Computed values

According to rVV10, TlSiTe3 (P-31m) has a stiffness matrix element C33 of 40.30 GPa, a stiffness matrix element C44 of 5.75 GPa and a Voigt-Reuss-Hill Poisson ratio ν_VRH of 0.357.

At the PBEsol+DMFT level, RhAl3S6 (R-3) shows a largest persistent d-electron local moment in the paramagnet of 0.006 μB and a largest instantaneous d-shell magnetic moment of 1.154 μB.

At the r²SCAN level, cobalt disilicide (I4/mcm) (remark: without LO-TO splitting) shows an ω_max(Γ) of 438 1/cm.

At the GFN1-xTB (tight binding) level, Ge9C (R3m) (-0.8% uniaxial strain along [0001]) shows a mean density of states in a window of roughly ±0.2 eV centred on EF of 0.137 states/eV per atom, an E(ε) − E(0) of 0.558 meV/atom and a uniaxial tensile stress (negative in compression) of -0.922 GPa.

At the HSE06 level, Ca2Ta2O7 (P-1) (on the lattice of Ca2V2O7) shows a theoretical band gap Eg of 5.78 eV.

At the PBEsol level, AuK5O2Se (P4/mmm) shows an effective mass of electrons of 0.93 mₑ.

According to r²SCAN, Mg4Sb5As3 (P1) has a directionally averaged hole effective mass (harmonic mean) of 0.717 mₑ, a highest Γ-point phonon frequency of the simulation cell of 290.3 1/cm and an excess enthalpy over a mechanical mixture of Pna21 MgSb2 and Pna21 MgAs2 of 9.426 meV/atom.

According to LDA, zinc blende gallium(III) nitride (F-43m) (remark: doubtful: it includes the strain energy of another functional's geometry) has an energy relative to wurtzite of 5.54 meV/atom.

At the HSE06 level, hexagonal magnesium diboride (+3% uniaxial strain along [11-20], other dimensions held) shows a mean density of states in a window of roughly ±0.2 eV centred on EF of 0.188 states/eV per atom, an average Fermi velocity of 9.486 10⁵ m/s, an E(ε) − E(0) of 11.20 meV/atom and a uniaxial tensile stress (negative in compression) of 12.81 GPa.

At the PBEsol level, Zn2Pb2MgS5 (R3m) shows a lowest ω_opt(Γ) (< 0 if imaginary) of 35.84 1/cm.

According to PET-OMat-S (machine-learned potential), TlFeB2O6 (R-3) (remark: not the ground state) has a stiffness matrix element C44 of 48.93 GPa, a Voigt-Reuss-Hill Poisson ratio ν_VRH of 0.305, a speed of sound (longitudinal, polycrystalline) of 6.059 km/s, a S-wave velocity of the polycrystalline material of 3.207 km/s and a Debye temperature (elastic) of 486.1 K.

At the r²SCAN level, hexagonal molybdenum phosphide (+2% biaxial strain in the (11-20) plane) shows a lowest ω_opt(Γ) (< 0 if imaginary) of 374.2 1/cm, a dimensionless electron–phonon coupling λel-ph of 0.302 and an electronic mean free path at room temperature of 9.566 nm.

According to HSE06, BiLi3S4 (I-42m) has a V/N of 22.4 Å3/atom.

According to RPA@r²SCAN, IrKTe2 (P63/mmc) has an E_f of -0.61 eV atom⁻¹.

At the TASK level, Au3SbSe4 (P-43m) shows a mean density of states in a window of roughly ±0.2 eV centred on EF of 0.691 states/eV per atom.

According to PET-OMat-S (machine-learned potential), ordered Cs0.5Na0.5ZnP (P-3m1) has a stiffness matrix element C44 of 15.58 GPa, a Voigt-Reuss-Hill Poisson ratio ν_VRH of 0.226, a speed of sound (longitudinal, polycrystalline) of 4.357 km/s, a S-wave velocity of the polycrystalline material of 2.594 km/s and a Debye temperature (elastic) of 293.8 K.